GLLB-SC predicts that TaCu2KS4 (space group Ama2) has a theoretical GLLB-SC direct–fundamental gap difference of 0.04 eV.
GLLB-SC gives beta-Ga2Se3 (space group Cc) a theoretical GLLB-SC direct–fundamental gap difference of 0.00 eV.
GLLB-SC gives BeCd3Te4 (space group I-42m) a theoretical GLLB-SC direct–fundamental gap difference of 0.00 eV.
GLLB-SC predicts that Y2MoO6 (space group C2/c) has a theoretical GLLB-SC direct–fundamental gap difference of 0.00 eV.